Computed values

formula	space group	system	method	remark	result
ZnCs2H4	I4/mmm, No. 139	-	TPSS	-	E_f -0.1 eV atom⁻¹
Al4NAs3	Amm2	+3% biaxial strain in the (010) plane	DFT-PBEsol	-	lowest zone-centre optic mode frequency (negative when imaginary) -101.4 cm-1
InCu2Co	P4/mmm, No. 123	fixed PdCu2In cell	DFT (LDA)	-	magnetic moment 0.0 μB/atom
MnPdLaGe2	I-4m2, No. 119	-	GAM	-	magnetic moment 0.8 μB/atom
rock-salt ScS	Fm-3m	-	PET-OMAD-S (machine-learned potential)	-	B0 105 GPa
Y4SiGeS2	I-4m2, No. 119	-	r2SCAN+SOC	-	E_f -1.7 eV atom⁻¹
C2Si3	Cm, No. 8	-	DFT-PBEsol	doubtful	DOS near EF (about ±0.2 eV) 0.207 states/eV per atom
Al3Ga3Te2SeS3	P31m, No. 157	-	MACE-MPA-0+D3(BJ) (machine-learned potential)	-	volume per atom 25 Å^3/atom